α-cristobalite SiO2(101) with 4.9 single silanols per nm², band of the antisymmetric deformation of CH3 bonded to N (the lower in wavenumber of 2 such; one mode per cell) at the reacting site before the step O-Hf(NEtMe)(OH)2* + H2O → O-Hf(OH)3* + HNEtMe (earlier: Hf(NEtMe)4 binds at O-H and loses NEtMe as HNEtMe, then H2O replaces the grafted group's NEtMe with OH, releasing HNEtMe (twice)), 1.6 nm² cell; rev-vdW-DF2 (remark: such values missed their lab check in r2SCAN+rVV10); ν̃_harm: 1417 cm^-1